Within r2SCAN, a 2H-AlCuO2(10-10) slab [P6_3/mmc] (film thickness 4.9 Å) is found to have a specific surface energy of 1.08 J/m².

a Mo2V3Nb2(10-11) slab [R-3m] (film thickness 3.7 Å) was studied in PBEsol, where its specific surface energy equals 2.89 J/m².

a RbFr4Br5(100) slab [Immm] (film thickness 7.7 Å) was studied in SCAN+rVV10 (remark: doubtful: it includes the strain energy of another functional's geometry), where its specific surface energy equals 0.23 J/m².

Within r2SCAN, the (110) surface of Fe4NiAl5 [P4/mmm] (6.1 Å film) is found to have a specific surface energy of 1.74 J/m².